{"compound": "aluminium arsenide (AlAs)", "system": "Siᵢ center", "method": "HSE06", "shortest Si–Al separation, defect charge +2 [Å]": 2.62, "shortest Si–Al separation, defect charge 0 [Å]": 2.30, "shortest Si–Al separation, defect charge -1 [Å]": 2.30}
{"compound": "zinc-blende aluminum monophosphide", "system": "Si_{P} center", "method": "HSE06", "shortest Si–Al separation, defect charge +1 [Å]": 2.44, "distance of the Si atom from the lattice site, charge +1 [Å]": 0.09, "shortest Si–Al separation, defect charge 0 [Å]": 2.40, "distance of the Si atom from the lattice site, charge 0 [Å]": 0.09}
{"compound": "aluminium nitride (AlN)", "system": "Si_{N} center", "method": "HSE06", "shortest Si–Al separation, defect charge 0 [Å]": 2.22, "distance of the Si atom from the lattice site, charge 0 [Å]": 0.11, "shortest Si–Al separation, defect charge -1 [Å]": 2.19, "distance of the Si atom from the lattice site, charge -1 [Å]": 0.02}